Calculated properties

According to transition-state theory on RPBE with r2SCAN+rVV10's prefactor, a single Mo adatom on 3% biaxially tensile-strained Cu(110) (remark: not checked against measurements; the adatom is metastable, as it's lower once it enters or rearranges the surface) has a rate per path of hopping in the easiest direction (25 °C) of 5e+09 s⁻¹, a rate per path of hopping in the easiest direction (100 °C) of 1.6e+10 s⁻¹ and a rate per path of hopping in the easiest direction (250 °C) of 5.8e+10 s⁻¹.